At the r²SCAN level, the dilute limit of Mo doping in L12 Ni3Cu (remark: it replaces Cu; with a chemical potential of 0.0 eV for the replaced atom) shows an enthalpy of solution from the pure element of -0.45 eV.